Computed values

a-Al0.8La0.2O1.5 in contact with 4H-SiC was studied in r2SCAN with hybrid band edges (remark: a learned potential made the glass; this method failed a lab check: barrier for electrons), where its electron barrier equals 1.075 eV. the diamond (111)/NiAs2 interface was studied in r2SCAN with HSE06 band edges (remark: this method failed its lab check), where its electron barrier equals 3.97 eV and its hole barrier equals 1.32 eV. Within HSE06, Cl_i at the WSi2(110)/Si(001) interface (1.12 x 10^14 cm^-2) (remark: another sort of site lies lower; an idealized interface; the same calculation in r2SCAN failed its lab check) is found to have an electron barrier of 0.86 eV and a hole barrier of 0.29 eV. the AlN (0001)/Er5Si3 interface was studied in r2SCAN with HSE06 band edges (remark: this method failed its lab check; 4f levels left out), where its electron barrier equals 2.24 eV and its hole barrier equals 3.37 eV. Within r2SCAN with HSE06 band edges, LaSi on BeTe(001) (remark: this method failed a lab check: a barrier's change between two contacts on one III–V crystal; this method failed a lab check: a barrier's change between two nitrides or other such compounds on Si or Ge) is found to have an electron barrier of 1.28 eV and a hole barrier of 1.13 eV. Within r2SCAN with HSE06 band edges, the Cd2SeTe (001)/Sb interface (remark: this method failed a lab check: a barrier's change between two contacts on one III–V crystal; this method failed a lab check: a barrier's change between two nitrides or other such compounds on Si or Ge) is found to have an electron barrier of 0.41 eV and a hole barrier of 0.69 eV. Within r2SCAN with HSE06 band edges, the c-BN (110)/YAs interface (remark: this method failed its lab check) is found to have an electron barrier of 2.37 eV and a hole barrier of 3.41 eV. the tetragonal zirconia-structured ZrO2 (001)/Y (0001) interface was studied in r2SCAN+rVV10 with HSE06 band edges, where its electron barrier equals 0.87 eV. Within r2SCAN+rVV10 with HSE06 band edges, Ni(001) on LaInO3(100) (orthorhombic perovskite structure) is found to have an electron barrier of 1.42 eV. Within r2SCAN+rVV10 with HSE06 band edges, the tetragonal NbP (103)/orthorhombic Sb2S3 (101) interface (remark: this method failed a lab check: a barrier's change between two metals on one substrate) is found to have an electron barrier of 0.53 eV and a hole barrier of 1.25 eV. H as an interstitial at the interface of NiSi2(111) on Si(111), type B (1.95×10¹⁴ per cm²) was studied in r²SCAN (remark: another sort of site lies lower; an idealized interface; this method failed its lab check), where its electron barrier equals 0.53 eV and its hole barrier equals 0.25 eV. Within r2SCAN+rVV10 with HSE06 band edges, the hexagonal NbAu2 (10-11)/monoclinic HfS3 (001) interface (remark: this method failed a lab check: a barrier's change between two metals on one substrate) is found to have an electron barrier of 0.35 eV and a hole barrier of 1.59 eV. C_Si at the ZrSi2(010)/Si(001) interface (1.69 x 10^14 cm^-2) was studied in HSE06 (remark: another sort of site lies lower; a lone dopant may differ; an idealized interface; the same calculation in r2SCAN failed its lab check), where its electron barrier equals 0.51 eV and its hole barrier equals 0.64 eV. the rhombohedral Ti5Al2C3 (0001)/cubic MgRh2O4 (111) interface was studied in r2SCAN+rVV10 with HSE06 band edges (remark: this method failed a lab check: a barrier's change between two metals on one substrate), where its electron barrier equals 0.54 eV and its hole barrier equals 2.58 eV. Within r2SCAN+rVV10 with HSE06 band edges, Ta(110) on SrF2(111) (fluorite structure) is found to have an electron barrier of 2.36 eV. Within r2SCAN+rVV10 with HSE06 band edges, the orthorhombic Cu3Sn (100)/TiSi2-type RuAl2 (001) interface (remark: this method failed a lab check: a barrier's change between two metals on one substrate) is found to have an electron barrier of 0.74 eV and a hole barrier of -0.14 eV. Zn_Ga substitutional defect at the interface between ZrB2(0001) and GaN(0001) (2.85 x 10^14 cm^-2) was studied in HSE06 (remark: the cell has a built-in field; a lone dopant may differ; an idealized interface; the same calculation in r2SCAN failed its lab check on Si and Ge), where its electron barrier equals 1.62 eV and its hole barrier equals 1.58 eV. Within r2SCAN with HSE06 band edges, the GaP (110)/MgIr2 interface (remark: this method failed its lab check) is found to have an electron barrier of 1.18 eV and a hole barrier of 1.05 eV. Within r2SCAN+rVV10 with HSE06 band edges, the trigonal Ta2C (01-11)/cubic CaSe (100) interface (remark: this method failed a lab check: a barrier's change between two metals on one substrate) is found to have an electron barrier of 0.37 eV and a hole barrier of 2.48 eV. Within r2SCAN with hybrid band edges, a-Be0.9Ti0.1O1.1 in contact with ML WSe2 (remark: a learned potential made the glass; this method failed its lab check) is found to have an electron barrier of 1.904 eV and a hole barrier of 3.011 eV. Cr(110) on Ca-ended CaZrO3(010) (orthorhombic perovskite structure) was studied in r2SCAN+rVV10 with HSE06 band edges, where its electron barrier equals 1.55 eV. the α-Ga2O3 (0001)/Co2B interface was studied in r2SCAN with HSE06 band edges (remark: this method failed its lab check), where its electron barrier equals 0.71 eV and its hole barrier equals 3.91 eV. the hexagonal Tc (0001)/monoclinic GaTe (20-1) interface was studied in r2SCAN+rVV10 with HSE06 band edges (remark: this method failed a lab check: a barrier's change between two metals on one substrate), where its electron barrier equals 0.67 eV and its hole barrier equals 0.98 eV. Within r2SCAN with hybrid band edges, a-Ti0.6B0.4O1.8 in contact with GaN (remark: a learned potential made the glass; this method failed a lab check: barrier for electrons) is found to have an electron barrier of 1.28 eV.